| Crystal | Space group | System | Method | E_form [eV] |
|---|---|---|---|---|
| TiAlC2 | R-3m | neutral Al-on-Ti antisite, 28-atom cell, from the pure elements | PBE | 2.58 |